DFT results

BiNiSe [P213] by r2SCAN (remark: the magnetic order is undecided) → largest site-resolved magnetic moment 0.14 μB, saturation magnetisation μ_0M_s 0.03 T, magnitude of the spin polarisation P at the Fermi energy 32 %, min(E_non-FM) − E_FM 0.0 meV per magnetic atom
Mn12Ge5 [I4/m] by r2SCAN → largest site-resolved magnetic moment 3.85 μB, saturation magnetisation μ_0M_s 0.65 T, magnitude of the spin polarisation P at the Fermi energy 62 %, min(E_non-FM) − E_FM -79 meV per magnetic atom